crystal & symmetry & system & functional & remark & result \\
\hline
Ge monovacancy in the vicinity of the Si$_{0.75}$Ge$_{0.25}$(110)/SiO$_2$ interface with Si$_{0.75}$Ge$_{0.25}$ epitaxially strained to Si & - & 4.6 Å into the Si0.75Ge0.25 from interface 2, at a site bonded to 4 Si & HSE06 & one site in one model; one charge is only metastable; a nearby site is lower; a lower state of another sort isn't counted; includes a wider rearrangement of the stack; the carrier is trapped on other atoms nearby; its rebonding leaves an atom further out short of a bond; this method missed its lab check; includes rebonding & vertical level above valence band of Si0.75Ge0.25 (charge 0 to -1) 0.68 eV; vertical level above valence band of Si0.75Ge0.25 (charge -1 to 0) 0.58 eV; relaxation energy after the vertical transition (charge -1 to 0) 1.23 eV; mass-weighted displacement ΔQ between the charge states (0/-1) 20.6 amu^½ Å \\
reaction MoO2(acac)2* → MoO2(CH3C(O)CC(CH3)O)(acac)* + H* on Mo(110) precovered with 3.4 C2H5 per nm² & - & 1.75 nm² cell, acac: acetylacetonate & r2SCAN+rVV10//rev-vdW-DF2 & the same calculation in rev-vdW-DF2 missed its lab check on clean surfaces' barriers & activation barrier from the adsorbed reactant 0.80 eV; energy of the transition state relative to the gas-phase reactant -4.93 eV; energy of the transition state less that on the clean surface, both relative to the gas 1.06 eV \\
reaction Ru(dmbd)(CO)3* → Ru(CO)3* + dmbd* on Al-terminated RuAl(100) precovered with 6.2 CH3 per nm² & - & 1.61 nm² cell, dmbd: 2,3-dimethylbutadiene & harmonic transition-state theory on RPBE//rev-vdW-DF2 & a lower path may have been missed; DFT didn't follow the whole path; may be too fast, as any rise to the separated fragments isn't counted; the reactant is unbound in this method, so this means little & log10 of the forward rate constant in s⁻¹ (200 °C) -12.9; log10 of the forward rate constant in s⁻¹ (300 °C) -8.4; log10 of the forward rate constant in s⁻¹ (400 °C) -5.3 \\
chlorine-on-oxygen substitutional defect in InGaZnO$_4$ (amorphous, low density, 5.24 g/cm³) & - & Fermi level at the conduction band minimum, against ½Cl2 and ½O2 & DD-PBE0 & a learned potential made the glass; not checked against measurements & standard deviation over sites of the formation energy (charge +1) 0.26 eV \\
CF$_2$C(OH)CHC(CF$_3$)OH* dissociating to CF$_3$C(O)CHC(CF$_2$)OH* + H* on Al/Cu-terminated η2-CuAl(001) (b < c < a) & - & - & rev-vdW-DF2 & - & O-H distance in the transition state (breaking bond) 1.36 Å; magnitude of the transition state's imaginary frequency (rigid slab) 1141 cm-1; net Bader charge on the adsorbate in the transition state -2.24 e; zero-point correction to the forward barrier -0.20 eV \\
bilayer of H-WSTe (Te-W-S from the bottom) on H-WSTe (S-W-Te from the bottom) with its upper layer shifted 5/12 of the cell's long diagonal from AbA AcA stacking & - & sites lettered from the bottom, anions in capitals, AbA BaB is at 1/3 & r2SCAN+rVV10 & not checked against measurements & energy relative to AbA BaB stacking 14.78 meV per unit cell; interlayer spacing between the facing atomic planes 3.710 Å \\
HCOO on ruthenium(0001) with a Me-amd precoverage of 3.1 per nm² & - & 1.59 nm² cell, Me-amd: N,N'-dimethylacetamidinate & rev-vdW-DF2 & - & shortest bond from adsorbate O to surface Ru 2.15 Å; O-C bond length within the adsorbate 1.26 Å; C-H bond length within the adsorbate 1.11 Å \\
reaction Ir(C2H4)2(acac)(g) + 7 H2O(g) → Ir(s) + 9 CO(g) + 29/2 H2(g) & - & acac: acetylacetonate & r2SCAN+rVV10//rev-vdW-DF2 & this method missed its lab check, putting depositions too far uphill & electronic reaction energy 16.01 eV; reaction free energy with each gas at 1 bar (200 °C) 3.05 eV; reaction free energy with each gas at 1 bar (300 °C) 1.01 eV; reaction free energy with each gas at 1 bar (400 °C) -1.05 eV \\
otherwise uncovered GaN(11$\bar{2}$0) & - & reaction N2H4(g) + H* → N2H3* + H2(g) (exchange with a surface group; the molecule's H atom bonds to the surface group's H atom, and the rest of the molecule stays on the surface) at a surface Ga atom, 1.14 nm² cell & r2SCAN+rVV10 & charges from the smooth valence density & Bader charge of the reacting Ga atom at the transition state 1.55 e; Bader charge of the reacting N atom at the transition state -0.88 e \\
In$_2$O$_3$ with an amorphous structure & - & reaction In-O + H2 → In-H + H-O of one molecule with one In-O bond, at one 2.24 Å bond picked as typical, with the attacked In bonded to 6 O, and the leaving O to 4 In at angles of 97°, 99° and 111° to the bond & PBE0-D3(BJ) on r2SCAN+rVV10 geometries & a learned potential made the glass; reducing the cations instead may be far more favourable & computed gap of the cell at Γ (at the transition state) 2.75 eV; computed gap of the cell at Γ (in the product) 2.47 eV \\
HfO$_2$ & No. 29 & Ti$_{Hf}$–F$_{O}$ center, charge -1, spin 1, on the O site with 3 Hf at a mean 2.10 Å, about C1 symmetry, nucleus: Ti with 6 O at 2.16 to 2.39 Å and 1 F at 2.20 Å, part of the defect and with the most spin & PBEsol on HSE06 geometries & the electron may be partly the host's own & net spin on the atom (in its Voronoi cell) 1.484 electrons \\
α-cristobalite SiO$_2$(101) with a single-silanol density of 4.9 nm⁻² & - & band of the rock of CH3 bonded to N (the highest in wavenumber of 3 such; 3 modes per cell) at the reacting site after the step O-SiMe3* + Sn(NMe2)4 → O-Sn(NMe2)3* + SiMe3(NMe2) (earlier: SiMe3(NMe2) binds at O-H and loses NMe2 as HNMe2), 1.6 nm² cell & PBEsol & not checked against measurements; the product may have lower forms; rough, from few k-points & infrared intensity (per cell, summed over both in-plane directions) 7.0 km/mol \\